DFT results

At the r2SCAN level, RbScHBP2O9 (P-1, no. 2) shows a highest polar longitudinal optical phonon frequency of 3712 cm^-1.
According to r²SCAN and HSE06, SrPuO4 (C2/m) has a highest polar longitudinal optical phonon frequency of 742 cm^-1.
According to r2SCAN, AlSiCN (P3m1, no. 156) has a highest polar longitudinal optical phonon frequency of 981 cm^-1.
According to r²SCAN and r²SCAN+rVV10, CsPdCl3 (Ibam, no. 72) has a highest polar longitudinal optical phonon frequency of 349 cm^-1.
At the r²SCAN+rVV10 and HSE06 level, MFM-300(V) (C16H8O10V2) shows a highest polar longitudinal optical phonon frequency of 3788 cm^-1.
According to r2SCAN, Sr3InAlO6 (R-3c, no. 167) has a highest polar longitudinal optical phonon frequency of 627 cm^-1.
At the r2SCAN level, LiHoSe2 (R-3m, no. 166) shows a highest polar longitudinal optical phonon frequency of 316 cm^-1.
At the r2SCAN level, SiO2 (Cc, no. 9) shows a highest polar longitudinal optical phonon frequency of 1277 cm^-1.
At the r²SCAN+U and HSE06 level, Co2B2O5 (P-1, no. 2) shows a highest polar longitudinal optical phonon frequency of 1545 cm^-1.
According to r²SCAN and r²SCAN+rVV10, ZnIn2TeSe3 (P1, no. 1) has a highest polar longitudinal optical phonon frequency of 231 cm^-1.
At the r2SCAN level, La2GaN3 (C2/c, no. 15) shows a highest polar longitudinal optical phonon frequency of 801 cm^-1.
At the r²SCAN and r²SCAN+rVV10 level, TlCdBr3 (Pnma, no. 62) shows a highest polar longitudinal optical phonon frequency of 177 cm^-1.
According to r²SCAN+U and HSE06, FeSn(PO4)2 (P2_1/m, no. 11) has a highest polar longitudinal optical phonon frequency of 1277 cm^-1.
At the r²SCAN and r²SCAN+rVV10 level, MgGa2Te4 (I-42m, no. 121) shows a highest polar longitudinal optical phonon frequency of 273 cm^-1.
According to r²SCAN and r²SCAN+rVV10, CaLaAsS (R3m, no. 160) has a highest polar longitudinal optical phonon frequency of 281 cm^-1.
At the r2SCAN level, Lu15ScO24 (C2) shows a highest polar longitudinal optical phonon frequency of 631 cm^-1.
At the PBEsol+U level, pyrochlore Lu2V2O7 shows a highest polar longitudinal optical phonon frequency of 683 cm^-1.
At the r2SCAN level, CsOsO3N (Pnma, no. 62) (remark: has imaginary modes) shows a highest polar longitudinal optical phonon frequency of 1091 cm^-1.
According to r2SCAN, LiBa4Sb3O12 (Im-3m) has a highest polar longitudinal optical phonon frequency of 735 cm^-1.
At the r²SCAN and r²SCAN+rVV10 level, PbCN2 (Pnma, no. 62) shows a highest polar longitudinal optical phonon frequency of 2164 cm^-1.
According to r2SCAN, BiGeF5 (P1, no. 1) has a highest polar longitudinal optical phonon frequency of 576 cm^-1.
At the r²SCAN and PBEsol+U level, AuCrSe2 (R-3m, no. 166) shows a highest polar longitudinal optical phonon frequency of 311 cm^-1.
According to r²SCAN and r²SCAN+rVV10, Cu2InGaTe2Se2 (C2) has a highest polar longitudinal optical phonon frequency of 227 cm^-1.
According to r²SCAN+U and HSE06, La2NiSnO6 (P2_1/c, no. 14) has a highest polar longitudinal optical phonon frequency of 642 cm^-1.